[OFR2] Sc4AsSb3 (Cmmm), neutral H interstitial, 32-atom cell (remark: doubtful: the average over energy may be far from the value at the Fermi level itself, and can even change the other way): near-Fermi-level density of states (DOS, window half-width ≈ 0.4 eV) = 0.202 states/eV per atom
[DFT (r2SCAN)] Co2Sc7Se2 (Imm2), Bi replacing Sc (next to 3 Se), 1 in 21: near-Fermi-level density of states (DOS, window half-width ≈ 0.4 eV) = 0.709 states/eV per atom
[DFT-PBEsol] BrCoO2Sr (Cmcm): near-Fermi-level density of states (DOS, window half-width ≈ 0.4 eV) = 0.475 states/eV per atom, spin polarisation near the Fermi level = -97.70 %, maximum local spin moment = 1.559 μB
[DFT (r2SCAN)] CGe2Si3 (Cm), neutral Ge self-interstitial, 36-atom cell (remark: doubtful: the average over energy may be far from the value at the Fermi level itself, and can even change the other way): near-Fermi-level density of states (DOS, window half-width ≈ 0.4 eV) = 0.069 states/eV per atom
[r2SCAN+rVV10] PdRuSi4 (R-3m): near-Fermi-level density of states (DOS, window half-width ≈ 0.4 eV) = 0.354 states/eV per atom
[hybrid DFT (HSE06)] AsBiHf2Sc2 (Imma): near-Fermi-level density of states (DOS, window half-width ≈ 0.4 eV) = 0.565 states/eV per atom
[rMS-RPBEl] CoFe4 (P-3m1): near-Fermi-level density of states (DOS, window half-width ≈ 0.4 eV) = 1.423 states/eV per atom
[hybrid DFT (HSE06)] Ge5Sn3 (Pmm2): near-Fermi-level density of states (DOS, window half-width ≈ 0.4 eV) = 0.037 states/eV per atom
[HSE12s] Rh3TiZr2 (Immm), neutral Zr self-interstitial, 36-atom cell: near-Fermi-level density of states (DOS, window half-width ≈ 0.4 eV) = 0.431 states/eV per atom
[DFT (r2SCAN)] IrO4Y (P21/c), N replacing O (site 1 of 4), 1 in 32: near-Fermi-level density of states (DOS, window half-width ≈ 0.4 eV) = 0.561 states/eV per atom
[hybrid DFT (HSE06)] PtTe2Ti6 (P-62m), neutral Te vacancy defect, 27-atom cell: near-Fermi-level density of states (DOS, window half-width ≈ 0.4 eV) = 0.686 states/eV per atom
[DFT-PBEsol] Li6AgPdGa4Al6 (P-62m): near-Fermi-level density of states (DOS, window half-width ≈ 0.4 eV) = 0.284 states/eV per atom, polycrystalline shear modulus in the Voigt-Reuss-Hill approximation = 35.60 GPa, E_Hill = 90.61 GPa, C11 = 150.8 GPa, C12 = 37.08 GPa, C13 = 30.88 GPa
[DFT (r2SCAN)] Ti2MnPt2CuAl2 (P-4m2), neutral Pt vacancy (site 2 of 2), 32-atom cell: near-Fermi-level density of states (DOS, window half-width ≈ 0.4 eV) = 0.380 states/eV per atom
[DFT (r2SCAN)] NbTi3O8 (Pmm2): near-Fermi-level density of states (DOS, window half-width ≈ 0.4 eV) = 0.477 states/eV per atom
[DFT (r2SCAN)] A15 SnTa3, Be replacing Sn, 12.5% Be (remark: doubtful: the average over energy may be far from the value at the Fermi level itself, and can even change the other way): near-Fermi-level density of states (DOS, window half-width ≈ 0.4 eV) = 0.967 states/eV per atom
[DFT-PBEsol] UCo4B (P6/mmm), La substituting for U (18-fold site), 1 in 6 (remark: doubtful): near-Fermi-level density of states (DOS, window half-width ≈ 0.4 eV) = 1.187 states/eV per atom, spin polarisation near the Fermi level = -30.76 %, net spin magnetisation per cell = 5.993 μB, maximum local spin moment = 1.182 μB
[OFR2] BiSe4Te (P-1), Pb replacing Bi, 1 in 6: near-Fermi-level density of states (DOS, window half-width ≈ 0.4 eV) = 0.564 states/eV per atom
[hybrid DFT (HSE06)] Sc2AsSb (P4/mmm), Bi substituting for As, 1 in 8: near-Fermi-level density of states (DOS, window half-width ≈ 0.4 eV) = 0.106 states/eV per atom
[hybrid DFT (HSE06)] BiCuZn (F-43m), Te replacing Bi, 25% Te (remark: doubtful): near-Fermi-level density of states (DOS, window half-width ≈ 0.4 eV) = 0.220 states/eV per atom
[WC] PdZn3 (C2/m): near-Fermi-level density of states (DOS, window half-width ≈ 0.4 eV) = 0.281 states/eV per atom
[DFT (r2SCAN)] SrCa3Mg4 (P4/mmm), neutral Sr-on-Mg antisite, 32-atom cell: near-Fermi-level density of states (DOS, window half-width ≈ 0.4 eV) = 0.811 states/eV per atom
[DFT-PBEsol] AlInMg6 (P4/mmm), Ag replacing Mg (next to 2 Al, 2 In and 8 Mg), 4.17% Ag: near-Fermi-level density of states (DOS, window half-width ≈ 0.4 eV) = 0.404 states/eV per atom
[DFT (r2SCAN)] AgAu3In4Sn4 (P-43m) (remark: doubtful): near-Fermi-level density of states (DOS, window half-width ≈ 0.4 eV) = 0.348 states/eV per atom
[MS0] Al6Pd5 (C2/m), neutral Pd antisite on the Al site (13-fold site), 33-atom cell: near-Fermi-level density of states (DOS, window half-width ≈ 0.4 eV) = 0.340 states/eV per atom
[DFT (r2SCAN)] Cu2Pd3W (P4/mmm), vanadium replacing W, 1 in 4: near-Fermi-level density of states (DOS, window half-width ≈ 0.4 eV) = 0.638 states/eV per atom
[vdW-DF3-opt2] Ta10Ga6C (P-31m): near-Fermi-level density of states (DOS, window half-width ≈ 0.4 eV) = 0.469 states/eV per atom
[r2SCAN+rVV10] Ta2WMo5N8 (P3m1), Bi substituting for Mo (site 2 of 5), 20% Bi: near-Fermi-level density of states (DOS, window half-width ≈ 0.4 eV) = 0.402 states/eV per atom
[DFT-PBEsol] Fe4Ga3V (I4/mmm), neutral Ga antisite on the Fe site, 32-atom cell: near-Fermi-level density of states (DOS, window half-width ≈ 0.4 eV) = 0.812 states/eV per atom, net spin magnetisation per cell = 0.000 μB, maximum local spin moment = 0.000 μB
[DFT (r2SCAN)] Ag3Bi3GaS8 (R-3m): near-Fermi-level density of states (DOS, window half-width ≈ 0.4 eV) = 0.270 states/eV per atom
[DFT-PBEsol] pentamagnesium digallide (C2/c), Zn replacing Ga, 1 in 8: near-Fermi-level density of states (DOS, window half-width ≈ 0.4 eV) = 0.345 states/eV per atom
[hybrid DFT (HSE06)] Au6CuInSn8 (P-3m1) (remark: doubtful): near-Fermi-level density of states (DOS, window half-width ≈ 0.4 eV) = 0.289 states/eV per atom
[hybrid DFT (HSE06)] Ca3Pd2 (R-3), neutral Ca vacancy defect (4-fold site), 30-atom cell: near-Fermi-level density of states (DOS, window half-width ≈ 0.4 eV) = 0.370 states/eV per atom